Simulation summary

When the point defect Cu_{Ni}^× in CoNiCu2 [R3m, #160] (pure-element reservoirs, 36-atom supercell) is calculated with MACE-MPA-0 (machine-learned potential), the energy of formation is 0.2 eV. We ran MACE-MPA-0 (machine-learned potential) on the point defect Hg_{Cd}^× in ordered Cd0.25Hg0.5Zn0.25Te [P-42m, #111] (pure-element reservoirs, 32-atom supercell) and found that its energy of formation is 0.6 eV. We ran HSE on a neutral Se-on-Ga antisite in Ga2Se3 [I41md] (40-atom cell, Ga-rich) and found that its energy of formation is 4.8 eV. We ran HSE on the point defect Vac_{Si}^× (next to 5 Si, 3 Ti and 2 V) in TiV2Si6 [C222, #21] (pure-element reservoirs, 36-atom supercell) (remark: doubtful: it includes the strain energy of another functional's geometry) and found that its energy of formation is 2.9 eV. We ran MACE-MPA-0 (machine-learned potential) on the point defect Se_{S}^× in MoVS2Se2 [P-6m2, #187] (pure-element reservoirs, 24-atom supercell) (remark: doubtful: it includes the strain energy of another functional's geometry) and found that its energy of formation is 0.3 eV. When the point defect Sb_{i}^× in CaScSb [P4/nmm, #129] (pure-element reservoirs, 24-atom supercell) is calculated with HSE (remark: doubtful: it includes the strain energy of another functional's geometry), the energy of formation is 2.5 eV. We ran MACE-MPA-0 (machine-learned potential) on the point defect Cu_{i}^× in Ag4Cu3 [R3m, #160] (28-site supercell, μ_Ag at the Ag-rich limit) and found that its energy of formation is 1.4 eV. We ran GGA-PBEsol on the point defect V_{N}^× (site 2 of 3) in Hf2Mo4CN5 [C2, #5] (pure-element reservoirs, 36-atom supercell) and found that its energy of formation is 3.0 eV. We ran DFT-LDA on a neutral Ru-on-Ir antisite in W3Mo3RuIr [R3] (32-atom cell, from the pure elements) (remark: doubtful: it includes the strain energy of another functional's geometry) and found that its energy of formation is 0.6 eV. We ran r²SCAN on the point defect V_{Zn}^× (site 2 of 5) in CdZn5SSe5 [Cm, #8] (pure-element reservoirs, 36-atom supercell) and found that its energy of formation is 3.8 eV. When the point defect Y_{Al}^× (11-fold site) in YRhAl5 [P4/mmm, #123] (pure-element reservoirs, 56-atom supercell) is calculated with PET-OMat-S (machine-learned potential), the energy of formation is 1.2 eV. We ran HSE on the point defect Ag_{Sb}^× in AgSbO3 [C2/m, #12] (pure-element reservoirs, 30-atom supercell) (remark: doubtful: it includes the strain energy of another functional's geometry) and found that its energy of formation is 8.0 eV. We ran GGA-PBEsol on the point defect V_{Ga}^× in CaIrGaAl [R3m, #160] (pure-element reservoirs, 52-atom supercell) and found that its energy of formation is 1.8 eV. When the point defect H_{i}^× in LaInO [P4/nmm, #129] (pure-element reservoirs, 24-atom supercell) is calculated with r²SCAN, the energy of formation is -0.1 eV. We ran r²SCAN on the point defect Sc_{Ag}^× (site 2 of 3) in Sc6IrAg5 [C2/m, #12] (pure-element reservoirs, 36-atom supercell) and found that its energy of formation is 1.2 eV. We ran PET-MAD-S 1.6 (machine-learned potential) on a neutral S-on-Se antisite (site 2 of 2) in Ge6S3Se2Te [Cm] (36-atom cell, from the pure elements) (remark: doubtful: it relaxed to a cell whose proportions differ from the given one's by over 8%) and found that its energy of formation is -0.1 eV.